Calculated properties

compound, symmetry, system, method, remark, result, experimental value
RbKNaBi, F-43m, -, DFT (LDA), -, Poisson's ratio (Hill average) 0.277; longitudinal speed of sound in a polycrystal 2.664 km/s; transverse speed of sound in a polycrystal 1.479 km/s; elastic Debye temperature 152.7 K, -
tetragonal BeCaSnSiP4, I-4, -, PET-MAD-S 1.6 (machine-learned potential), -, lowest optical phonon at the zone centre (negative if imaginary) 91.67 cm⁻¹, -
hcp Cu, P63/mmc, -, DFT-HSE06, -, density of states within about 0.2 eV of the Fermi level 0.245 states/eV per atom; mean Fermi velocity 13.39 10⁵ m/s, -
SbAsTe3, Cm, -, HSE06+D3(BJ), -, volume 28.6 Å³/atom, -
cubic Mo6SnGe, Pm-3, -, PET-OMAD-S (machine-learned potential), -, shear modulus (Hill average) 118.5 GPa; Young's modulus (Hill average) 303.4 GPa; highest zone-centre vibration of the computed cell 259.6 cm⁻¹; energy of mixing from Mo3Ge and Mo3Sn in the Pm-3n structure 18.54 meV/atom; Poisson's ratio (Hill average) 0.280; longitudinal speed of sound in a polycrystal 6.144 km/s, -
Mg2SiGeP4, I-4, -, AM05, -, volume 21.8 Å³/atom, -
tetragonal Nb3WMo4, P4/mmm, -, HISS, -, volume 16.2 Å³/atom, -
orthorhombic Cd2Pb3S3Se2, Imm2, -, DFT-PBEsol, without LO-TO splitting, highest zone-center phonon 247 cm-1, -
KY2F7, Cmmm, -, DFT-PBEsol, -, volume 16.8 Å³/atom, -
monoclinic TlAlCl2F4, C2/m, lattice parameters set to TlGaCl2F4 values, CAM-B3LYP, -, calculated smallest direct gap 6.130 eV, -
rhombohedral TaS2, R-3m, -, rVV10, -, density of states within about 0.4 eV of the Fermi level 0.489 states/eV per atom; highest zone-centre vibration of the computed cell 361.2 cm⁻¹, -
Co2Ga2Ge, P-3m1, -, DFT-HSE06, -, volume 13.2 Å³/atom, -
monoclinic Hf3Ti5In2, C2, -, optB88-vdW, doubtful: it includes the strain energy of another functional's geometry, formation energy -0.04 eV/atom, -
ScGa2AlN4, Cmmm, +3% biaxial strain in the (010) plane, DFT-r2SCAN, without LO-TO splitting, highest zone-center phonon 701 cm-1, -
orthorhombic TaMo5, Cmmm, -, HISS, -, lowest optical phonon at the zone centre (negative if imaginary) 169.5 cm⁻¹, -
hexagonal Ca5Pd, P-62m, -, DFT (LDA), -, calculated band gap 0.00 eV, -
monoclinic SnPbCd2SeTe3, Pm, -, BEEF-vdW, -, volume 36.3 Å³/atom, -
orthorhombic TaPd2, Cmcm, (001) in-plane biaxial strain of -0.8%, DFT-PBEsol, without LO-TO splitting, highest zone-center phonon 226 cm-1, -
trigonal Ge3C, P3m1, (10-10) in-plane biaxial strain of -0.8%, TASK, -, density of states within about 0.2 eV of the Fermi level 0.097 states/eV per atom, -
tetragonal LuSbSe, I4/mmm, -, DFT-PBEsol, -, density 8.780 g/cm³; mean distance to the nearest neighbour 2.833 Å; lattice constant a 4.051 Å; lattice constant c 17.32 Å; mean distance from the Lu site to its 9 nearest neighbours 3.080 Å, -
rock-salt AlN, -, -, DFT-HSE06, -, calculated band gap 6.10 eV, "AlN (wurtzite, P63mc): band gap 6.23 eV (direct)"
trigonal LaZnAs, P3m1, -, SevenNet-0 (machine-learned potential), -, lowest optical phonon at the zone centre (negative if imaginary) 61.04 cm⁻¹, -
cubic Ni2GeO4, Fd-3m, +2% biaxial (001) strain at constant perpendicular cell length, PBEsol0, -, lowest optical phonon at the zone centre (negative if imaginary) 159.1 cm⁻¹, -
rhombohedral Ag2SnSb, R3m, -, DFT-PBEsol, -, "resistivity times mean free path, ρλ (in the basal plane) 14.46 10⁻¹⁶ Ω m²; resistivity times mean free path, ρλ (along c) 9.791 10⁻¹⁶ Ω m²", -
rhombohedral B7NSb6, R3, -, SCAN0, -, calculated smallest direct gap 3.113 eV, -
tetragonal Ti3Zn2In, P4/mmm, -, MACE-MPA-0 (machine-learned potential), -, bulk modulus 106 GPa, -
orthorhombic HfSn2GeO8, Cmmm, -, DFT (LDA), -, electron effective mass 0.29 m_e, -
tetragonal Cd2SSe, P-4m2, -, DFT-PBEsol, -, calculated smallest direct gap 0.681 eV, -
orthorhombic Ti4Pt4Pb3Si, Amm2, -, DFT-r2SCAN, -, formation energy -0.73 eV/atom, -
HfTaVSi6, P2, -, DFT-r2SCAN, -, calculated band gap 0.00 eV, -
rhombohedral AsSb3STe5, R3m, -, r2SCAN+rVV10, -, volume 30.0 Å³/atom, -
tetragonal BaSrCa2P2O, I4mm, uniaxially strained by -1% along [001], HISS, -, "calculated smallest direct gap 1.754 eV; energy relative to the unstrained cell 0.706 meV/atom; uniaxial stress, positive in tension -0.943 GPa", -